DFT results

Q: What does MS0 give for a neutral Si vacancy (site 5 of 7) in Si7C4Ge3 (space group P1) (28-atom cell)?
A: The density of states within about 0.4 eV of the Fermi level is 0.133 states/eV per atom.

Task: estimate the vdW-DF2 result for Ti2SiMoC4 (space group P3m1, No. 156).
Answer: density of states within about 0.4 eV of the Fermi level 0.409 states/eV per atom

Task: estimate the SCAN result for Pt3RhAl4 (space group Im-3m).
Answer: density of states within about 0.4 eV of the Fermi level 0.428 states/eV per atom

Task: estimate the OFR2 result for Al substituting for In in rock-salt InP (space group Fm-3m) (1 in 16).
Answer: density of states within about 0.4 eV of the Fermi level 0.493 states/eV per atom